| compound | symmetry | case | method | ω at 50% κph accumulation [cm^-1] | ω at 90% κph accumulation [cm^-1] |
|---|---|---|---|---|---|
| Sr2Sn3O8 | P63mc, no. 186 | at 600 K | r2SCAN meta-GGA | 54 | 179 |
| ordered W0.25Mo0.75Te0.5Se0.5S | P3m1, no. 156 | at 300 K | r2SCAN+rVV10 | 86 | 136 |
| ordered CaSe0.5S0.5 | P4/mmm, no. 123 | at 300 K | r2SCAN meta-GGA | 81 | 167 |
| HgBeSe2 | I-42d | at 300 K | r2SCAN meta-GGA | 22 | 119 |
| BiIn2SbO8 | Cmmm, no. 65 | at 300 K | r2SCAN meta-GGA | 74 | 187 |
| huntite-type GdCr3(BO3)4 | - | at 300 K | r2SCAN+U | 86 | 258 |
| CuIn5Se4S4 | P-42m, no. 111 | at 300 K | r2SCAN+rVV10 | 33 | 68 |
| Ga2GeO5 | Cmcm, no. 63 | at 300 K | r2SCAN meta-GGA | 72 | 294 |